First-principles data

We ran rev-vdW-DF2 on W_Si in Ti₅Si₃(0001) (Si/Ti-terminated, site depth 5.1 Å) (remark: run without spin, though it may be magnetic) and found that its height of W above the clean surface's top atoms is -5.09 Å, its displacement of W from the lattice site is 0.20 Å, its distance from W to the nearest Ti is 2.59 Å, its distance from W to the nearest Si is 2.77 Å, its Bader charge of W is -1.51 e and its largest displacement of a host atom is 0.17 Å.